Calculations on GeSi7 (P-42m) (under -2.25% of biaxial strain in the (001) plane) with DFT (PBEsol) yield a length of lattice vector a of 5.335 angstrom and a cell length c of 5.574 angstrom.
With SCAN, we obtain for MnFePtNi9 (Amm2) a DOS within ~0.4 eV of EF of 0.802 states/eV per atom, an electron spin polarization in an energy window around EF of -56.49 % and a maximum site-projected spin moment of 3.634 μ_B.